DFT results

[r2SCAN+rVV10] bare TiN(100), surface Ti atom (bonded to 5 N, and to Cl of the adsorbate; 0.1 Å below the adsorbate-free surface's top heavy atom; one of 5 alike) beside the adsorbed product of the step SiCl3* → SiCl2* + Cl* (earlier: Si2Cl6 dissociates at its bond to SiCl3; SiCl3 = trichlorosilyl), coverage 0.86 per nm² (remark: the program warned about the relaxation's electronic state; the product may have lower forms): Ti-N bond length (min) = 2.07 Å, longest Ti–N bond length = 2.14 Å, Ti–Cl(ads) bond length = 2.70 Å